Computed values

trigonal ordered In₀.₅Al₂.₅As₂Bi (P3m1) / PET-OMAD-S (machine-learned potential) / incompressibility 54 GPa